Computed values

Task: estimate the VASP (HSE06 single points, Freysoldt) result for a fourfold-coordinated vacancy in HfO2 at Δμ(O) = −2 eV.
Answer: relaxation energy (1st e⁻) 1.39 eV, optical depth of the first trapped electron 3.81 eV and binding energy E_b 0.000 eV